First-principles data

formula  system  functional  remark  longitudinal acoustic velocity along c (open circuit) [km s⁻¹]
beryllium- and hafnium-codoped wurtzite GaN, with 8.33% and 8.33% of cation sites occupied, respectively  zero pressure, one Ga$_{40}$Be$_4$Hf$_4$N$_{48}$ SQS  LDA  not checked against measurements  7.42
zinc- and germanium-codoped wurtzite GaN, with 12.5% and 12.5% of cation sites occupied, respectively  zero pressure, one Ga$_{36}$Zn$_6$Ge$_6$N$_{48}$ SQS  r²SCAN+rVV10  not checked against measurements  7.97
wurtzite ZnS doped with 50% Cd on the cation sites  zero pressure, one Zn$_{24}$Cd$_{24}$S$_{48}$ SQS  PBEsol  not checked against measurements  5.06
wurtzite ZnO with Sc on 8.33% of the cation sites and compensating vacancies on 4.17% of the cation sites  stress-free, one quasi-random Zn42Sc4O48 cell  LDA  not checked against measurements  6.01